reactant complex for WF6 + Si(NH2)(OSiH3)3 → W(NHSi(OSiH3)3)F5 + HF in the gas phase, singlet; second reactant: a molecular model of an amino group on oxide; surface modeled: silicon oxynitride by ωB97X-D3(BJ) → entropy at 298 K and 1 bar relative to the separated reactants -197.9 J/(mol K), total Hirshfeld charge on the first reactant's atoms -0.18 e
the gas-phase ion-pair formation e⁻ + SiHClI → SiHI⁺ + Cl⁻ + e⁻ by CCSD(T)//ωB97X-D3(BJ) (remark: not checked against measurements) → thermochemical threshold energy at 0 K 8.50 eV
Al [Fm-3m], isolated [110] wire in vacuum, 1.28 nm in diameter,, temperature 300 K, axial current flow, 23 atoms in the 1D unit cell by RPBE on rescaled r2SCAN geometries (remark: not checked against measurements) → ballistic conductance (Fermi level shifted by -0.2 eV) 24.8 G₀, ballistic conductance (Fermi level shifted by -0.1 eV) 23.4 G₀, ballistic conductance (Fermi level shifted by +0.1 eV) 27.3 G₀, ballistic conductance (Fermi level shifted by +0.2 eV) 25.8 G₀
Pt(001)/P4mm-PbTiO3(001)/Pt(001) junction in short circuit, 17 cation planes thick, ending in PbO, fcc Pt strained to fit the film, abrupt single-domain model, with Ca in place of all the outermost cations at its top interface, polarized away from the top interface, planes counted from the interface that the polarization points away from by r2SCAN+rVV10 (remark: not checked against measurements) → out-of-plane polar cation-anion offset in cation plane 1 0.64 Å, out-of-plane polar cation-anion offset in cation plane 2 0.31 Å, out-of-plane polar cation-anion offset in cation plane 3 0.41 Å, out-of-plane polar cation-anion offset in cation plane 4 0.31 Å, out-of-plane polar cation-anion offset in cation plane 5 0.41 Å, out-of-plane polar cation-anion offset in cation plane 6 0.31 Å
amorphous InGaZnO_x (In/Ga/Zn molar ratio 1/1/2), O atom (bonded to 1 In and 2 Zn; 3.50 Å from the defect) at an O vacancy (charge 0; the missing O was bonded to 1 In and 3 Zn; nearest metals In at 1.6 Å, Zn at 1.8 Å, Zn at 2.3 Å, Zn at 2.4 Å and Ga at 3.6 Å) by LAK on r2SCAN geometries (remark: such values missed their lab check; a learned potential made the glass) → quadrupole coupling C_Q of ¹⁷O 3.92 MHz
amorphous HfO2 with 6.7 OH per 100 Å² of surface, reaction C3H9OSi* + H* → C3H10OSi at a full inhibitor layer of (diethylamino)trimethylsilane (bound by SiMe3(NEt2) + H* → SiC3H9* + C4H11N; 2.5 per nm²), simulation cell cross-section 1.19 nm² by transition-state theory on r2SCAN+rVV10 (remark: this method missed its lab check on layers' densities and losses; one patch of a glass that a learned potential made; the loss may only thin the layer) → log10 of the net rate per site in s⁻¹, ignoring competing reactions (150 °C) -4.0, log10 of the net rate per site in s⁻¹, ignoring competing reactions (250 °C) 0.5, log10 of the net rate per site in s⁻¹, ignoring competing reactions (350 °C) 3.4, log10 of the net rate per site in s⁻¹, ignoring competing reactions (450 °C) 5.2
the gas-phase reaction Al(CH2CHCH2)I2 → Al(CH2CHCH2)I + I by rev-vdW-DF2//PBE0-D3(BJ) (remark: not checked against measurements) → reaction enthalpy at 298 K 299.2 kJ/mol
amorphous In-Ga oxide (In:Ga = 1:2), O atom (bonded to 2 In and 1 Ga; 2.92 Å from the defect) at interstitial H (charge +1; as a hydroxyl; nearest metals Ga at 2.3 Å, In at 2.5 Å, Ga at 2.7 Å, Ga at 2.8 Å and In at 3.1 Å) by r²SCAN (remark: not checked against measurements; a learned potential made the glass; without the cell's charged background, about 0.2 eV higher per unit of positive charge; with the core hole its sign may differ) → initial-state O 1s binding-energy shift (relative to its element's mean in the defect-free film) 0.07 eV, initial-state O 1s binding-energy shift (relative to the same atom without the defect) 0.00 eV
clean Si(001)-(2×1) with a single subsurface C dopant atom just under the site, reaction AsH3(g) → AsH2* + H* (dissociative adsorption) at the two atoms of one dimer (bare Si and bare Si), periodic surface cell, 2.36 nm² by r2SCAN+rVV10 → As-Si distance at the transition state (a bond that the reaction forms) 2.42 Å, H-Si distance at the transition state (a bond that the reaction forms) 2.24 Å, As-H distance at the transition state (a bond that the reaction breaks) 1.61 Å, lower bound on the transition state's imaginary frequency 857 cm-1
diamond cubic Si, Sb–vacancy pair (E center) (Sb_{Si}–V_{Si}), μ_tot(q = 0) = 1 μB, μ_tot(q = -1) = 0 μB, q = 0 in a metastable atomic configuration by HISS (remark: the spin is unsure; may be a broken-symmetry spin state; it has rearranged away from the named sites; a lower electronic state was found; such values missed their lab check) → vertical photoionization energy (electron release from charge -1) 0.70 eV, vertical emission energy if radiative (hole capture at charge -1) 0.72 eV
polar orthorhombic (Pca21) Hf0.5Zr0.5O2 with Mg on 3.12% of the cation sites and compensating vacancies on 1.56% of the O sites, (111) film at +1% biaxial strain, one quasi-random Zr16Hf15MgO63 cell by GGA-PBEsol (remark: not checked against measurements) → lattice constant a 5.258 Å, lattice constant b 5.059 Å, lattice constant c 5.080 Å
Ni(NO)_ads on nickel (111) by rev-vdW-DF2 (remark: this method missed its lab check; a ligand is bound by another atom than usual) → formation energy (against Ni(s), NH3(g), H2O(g) and H2(g)) 2.74 eV
Co [P6_3/mmc], one oxygen atom captured by a single vacancy, ferromagnetic, equilibrium vacancy concentration, H2O and H2 at 1 bar each, assuming no compound formation by r2SCAN on rescaled RPBE geometries (remark: not checked against measurements; this functional tends to overestimate metals' moments) → log10 of the solubility in O atoms per host atom (100 °C) -37.1, log10 of the solubility in O atoms per host atom (400 °C) -21.1, log10 of the solubility in O atoms per host atom (800 °C) -13.5
SiCl2F on the Si-terminated C49-TiSi2(021) surface (a < c < b) by RPBE//rev-vdW-DF2 (remark: the same calculation in rev-vdW-DF2 missed its lab check) → formation energy (against HF(g), SiH4(g), HCl(g) and H2(g)) -2.65 eV
AlN glass, one Ne atom, one cell's bottleneck, TS, ring atoms: 4 Al + 4 N, center to nearest atom of undisturbed glass: 1.24 Å, shortest contact: Ne–Al 1.94 Å by r2SCAN+rVV10 (remark: a learned potential made the glass; bonds of the glass change) → Bader charge of Ne -0.13 e, largest displacement of an atom of the glass 0.79 Å, strain energy of the glass 1.71 eV
reaction HfF2(NH3)(g) + e⁻ → HfF(NH3)⁺(g) + F(g) + 2e⁻ by CCSD(T)//ωB97X-D3(BJ) (remark: not checked against measurements; the spin-orbit correction may lower a closed shell slightly too much) → thermochemical threshold energy at 0 K 12.77 eV
CHCC(a) → CH(a) + C2(a) on the molybdenum (110) surface by harmonic transition-state theory on rev-vdW-DF2 (remark: this method missed its lab check on barriers) → log10 of the forward rate constant in s⁻¹ (200 °C) 8.3, log10 of the forward rate constant in s⁻¹ (300 °C) 9.1, log10 of the forward rate constant in s⁻¹ (400 °C) 9.7, log10 of the backward rate constant in s⁻¹ (300 °C, per site at unit coverages) 1.3
FE Hf0.5Zr0.5O2(001) (Pca2_1) between Si-terminated CoSi2(001) plates with no voltage across them, thickness 10 cation planes, ordered alloy, CoSi2 (fluorite structure) strained to the film, abrupt single-domain model, P relative to cubic fluorite by LDA on r2SCAN+rVV10 geometries (remark: the same calculation in HSE06 missed its lab check; the electrode is strained by up to 5.1%) → electron barrier (interface that the polarization points away from) 1.23 eV, electron barrier (interface that the polarization points toward) 1.21 eV, hole barrier (interface that the polarization points away from) 2.73 eV, hole barrier (interface that the polarization points toward) 2.75 eV
polar orthorhombic (Pca21) Hf0.5Zr0.5O2 with Ce on 6.25% of the cation sites, (111) film at 0% biaxial strain, one quasi-random Hf15Zr15Ce2O64 cell, single domain, axis 1 the long one and 3 along the polarization as counted from fluorite by r²SCAN (remark: not checked against measurements) → elastic constant C11 356 GPa, elastic constant C22 394 GPa, elastic constant C33 387 GPa, elastic constant C23 132 GPa, elastic constant C13 108 GPa, elastic constant C12 140 GPa
B-substituted Al0.67Sc0.33N in the layered hexagonal phase, kept flat, with B at 8.33% cation-site occupancy, lattice-matched in plane to wurtzite (0001), biaxially strained by -3%, one SQS supercell (Al28Sc16B4N48) by LDA (remark: not checked against measurements) → energy relative to the wurtzite film 282.0 meV per formula unit
layered hexagonal AlN co-doped with 8.33 cat% Ca and 8.33 cat% Si, held flat, lattice-matched in plane to wurtzite (0001), biaxially strained by -3%, one SQS supercell (Al40Ca4Si4N48) by r2SCAN+rVV10 → effective coordination number of N 3.4, mean bond length of N 1.834 Å
an isolated pair of neutral Nb and Re atoms, lowest electronic state found, head-on collision, by centre-of-mass energy by scalar-relativistic Hartree-Fock (remark: not checked against measurements; lacks spin-orbit coupling, which matters here) → distance of closest approach (at 3 eV) 1.890 Å, distance of closest approach (at 10 eV) 1.618 Å, distance of closest approach (at 30 eV) 1.397 Å, distance of closest approach (at 100 eV) 1.161 Å
polar orthorhombic HfO2 (space group 29) with cation-site Mn at 3.12% and compensating O vacancies on 1.56% of the O sublattice, zero pressure, one Hf31MnO63 SQS by GGA-PBEsol (remark: not checked against measurements) → mean optical permittivity 5.15
gaseous PI, name: phosphorus monoiodide by ωB97M-V without VV10//ωB97X-D3(BJ) (remark: not checked against measurements) → mean static electronic polarizability 9.26 Å³
F at the Σ9 (114)[1-10] symmetric tilt grain boundary in bcc W, one solute atom per 0.85 nm² by GGA-PBEsol (remark: only its sign in r2SCAN was checked against measurements) → Rice-Wang change in the work of separation per solute atom (negative if embrittling) (solute left where the cleavage finds it) -3.72 eV
InGaZnO4 in the amorphous phase, O atom (bonded to 3 In and 1 Zn; 3.87 Å from the defect) at an O vacancy (charge 0; the missing O was bonded to 1 In and 3 Zn; nearest metals Zn at 1.7 Å, Zn at 1.9 Å, In at 2.0 Å, Zn at 2.5 Å and Ga at 3.5 Å) by HSE06 on r2SCAN geometries (remark: such values missed their lab check; a learned potential made the glass; it may ionize in a larger cell) → quadrupole coupling C_Q of ¹⁷O 3.58 MHz
solid C10H32Si6 (SMILES C[SiH]1[Si](C)(C)[Si](C)(C)[SiH](C)[Si](C)(C)[Si]1(C)C), molecular crystal, space group P21/c, 2 formula units per primitive cell by r2SCAN-D4//rev-vdW-DF2 (remark: the same calculation in rev-vdW-DF2 missed its lab check on differences between like compounds) → static sublimation energy (no vibrations) 94.9 kJ/mol, sublimation enthalpy at 298 K 90.7 kJ/mol, D4 dispersion part of the static sublimation energy 69.8 kJ/mol
gaseous Sb2, name: diantimony by ωB97M-V//ωB97X-D3(BJ) → change in the cation's energy on relaxing from the neutral's geometry -0.14 eV, change in the anion's energy on relaxing from the neutral's geometry -0.13 eV
silicon-terminated C11b WSi2(101) with an atomically flat, uncontaminated surface, slab cut with (Si) as the second layer, 0.98 Å beneath the top one, primitive surface mesh by r2SCAN + Boltzmann transport (remark: this method missed its lab check on pure metals) → diffuseness 1 - p of electron scattering (share of drift momentum lost, 0 if specular) 0.477, added resistivity times thickness per surface of a thick film (averaged over current directions) 48.26 μΩ cm nm, added resistivity times thickness per surface of a thick film (current along [010]) 4.40 μΩ cm nm, added resistivity times thickness per surface of a thick film (current along [10-1]) 90.64 μΩ cm nm, diffuseness 1 - p of electron scattering (share of drift momentum lost, 0 if specular) (before relaxation) 0.480, added resistivity times thickness per surface of a thick film (if it were fully diffuse) 101.11 μΩ cm nm
(111) superlattice composed of the perovskites SrTiO3 and SrSnO3, alternating layers 1 and 1 cation planes thick, mechanically free by LDA (remark: not checked against measurements) → energy relative to 0.5 perovskite SrTiO3 + 0.5 perovskite SrSnO3 42.3 meV per formula unit
amorphous SiO2 with 4.1 OH per nm², reaction O-[C6H15Si]* + Hf(NMe2)4 → O-Hf(NMe2)3* + [C6H15Si]NMe2 (Hf(NMe2)4 = tetrakis(dimethylamido)hafnium) at a full inhibitor layer of butyl(dimethylamino)dimethylsilane (bound by SiMe2(nBu)(NMe2) + H* → SiC6H15* + C2H7N; 2.1 per nm²), less one molecule per cell,, 1.45 nm² cell, gas at 10 Pa by transition-state theory on HSE06-D3(BJ)//r2SCAN+rVV10 (remark: not checked against measurements; an unconfirmed saddle; one patch of a glass that a learned potential made; the slab has a lower form; with estimated vibrations) → log10 of the rate constant of the reaction from the adsorbed state in s⁻¹ (250 °C) -11.3
In/Ta co-substituted rutile TiO2 (4 In and 4 Ta per 8 f.u., each replacing one Ti), lowest-energy configuration found, relaxed to zero stress, space group P-421m by HSE06 on r2SCAN+rVV10 geometries (remark: not checked against measurements) → theoretical band gap 4.23 eV